formula & space group & system & theory & remark & result \\
\hline
TiMoSiC3 & P3m1 & neutral Ti vacancy (site 2 of 2), 48-atom cell & DFT (r2SCAN) & - & density of states within about 0.4 eV of the Fermi level 0.227 states/eV per atom \\
RuRhCoAl & P3m1 & neutral interstitial nitrogen, 36-atom simulation cell & DFT (r2SCAN) & - & density of states within about 0.4 eV of the Fermi level 0.695 states/eV per atom; spin polarisation near the Fermi level -31.82 %; net spin moment of the cell 24.62 μB; largest spin moment on one atom 2.147 μB \\
AgCu₂ & I4/mmm & neutral silver antisite on the copper site, 27-atom simulation cell & DFT (r2SCAN) & - & density of states within about 0.4 eV of the Fermi level 0.272 states/eV per atom \\
SnTe₂ & P6₃mc & iodine on the tellurium site (site 1 of 2), 1-in-16 replacement & r2SCAN+rVV10 & - & substitution energy -0.91 eV \\
Ca₂Zn₃Ga₄Al & P-4m2 & neutral vacant zinc site (5-fold site), 40-atom simulation cell & r2SCAN+SOC & - & density of states within about 0.4 eV of the Fermi level 0.299 states/eV per atom \\
NbWS₂Se₂ & P3m1 & iodine on the selenium site (site 3 of 4), 1-in-16 replacement & HSEsol & doubtful: the cells may differ in a second way, such as a distortion that only some of them made, so their differences needn't come from the stated change & density of states within about 0.4 eV of the Fermi level 0.240 states/eV per atom \\
TiCo3 & R-3m & - & PBEsol+DMFT & - & largest lasting moment of a d shell in the paramagnet 0.449 μB; largest instantaneous moment of a d shell 1.619 μB; mass enhancement of the quasiparticles 1.624 \\
TiWP₂(11-20) surface & P-3m1 & 11.2 Å slab & optB86b-vdW & doubtful: it includes the strain energy of another functional's geometry & surface energy 2.18 J/m² \\
ZnBi2F8 & C2/m & - & DFT (PBEsol) & - & hole mass (harmonic mean over directions) 1.525 m_e; shear modulus (Hill average) 25.70 GPa; Young's modulus (Hill average) 68.52 GPa; Poisson's ratio (Hill average) 0.333; longitudinal speed of sound in a polycrystal 3.925 km/s \\
Sr₄Hf₄O₁₁ & Pmm2 & - & hybrid DFT (HSE06) & doubtful: it includes the strain energy of another functional's geometry & energy of formation -3.28 eV per atom \\
Y6Zn5Sn & C2/m & Ni substituting for Zn (site 2 of 3), 1 in 10 & DFT (r2SCAN) & - & lattice constant a 8.779 Å; lattice constant b 15.21 Å; lattice constant c 5.066 Å; mean distance from the doped site to its 8 nearest neighbours 2.999 Å; change in volume per atom -1.406 % \\
ordered Ga₀.₅Al₀.₅Bi(11-20) surface & R3m & 4.5 Å slab & HISS & - & computed smallest direct gap 1.804 eV \\
Mo₃Cu & Pm-3n & - & MACE-MPA-0 (machine-learned potential) & - & bulk modulus 290 GPa \\
Ru₃Te₈ & R-3 & neutral ruthenium antisite on the tellurium site (3-fold site), 33-atom simulation cell & hybrid DFT (HSE06) & - & computed gap between filled and empty levels 0.045 eV \\
IrRhAu₄Zn₁₀ & Cmmm & - & PET-OMAD-S (machine-learned potential) & - & shear modulus (Hill average) 44.25 GPa; Young's modulus (Hill average) 120.2 GPa; highest zone-centre vibration of the computed cell 212.6 cm⁻¹; energy of mixing from IrAu2Zn5 and RhAu2Zn5 in the I4/mmm structure 0.290 meV/atom; Poisson's ratio (Hill average) 0.358; longitudinal speed of sound in a polycrystal 3.994 km/s \\
Pb₂SnBr₆ & R-3m & neutral vacant tin site, 36-atom cell, μ_i = μ_i(pure element) & DFT (r2SCAN) & doubtful: it includes the strain energy of another functional's geometry & defect formation energy 1.42 eV \\